Computed values

With GGA-PBEsol, we obtain for SnSiO4 (P312) (P312 order with 12% unlike pairs) a ΔE relative to the P63 configuration of 8.078 meV per atom.